formula	system	functional	remark	final-state term of ΔEB(C 1s) relative to the same atom in the defect-free model [eV]
SiO₂/4H-SiC(11-20)	C atom (bonded to 3 Si at 1.84 to 1.85 Å; 2.3 Å from the defect's centre; 2.2 Å into the 4H-SiC from the interface) at a Si vacancy with added 2 H (charge -1; spin moment 1 μB; 2.1 Å into the 4H-SiC from the interface) in a stack	PBEsol ΔSCF on HSE06 geometries	atoms' shifts narrowly missed their lab check; one small model of the interface; includes a move of the unpaired electrons, which photoemission may not show	-1.15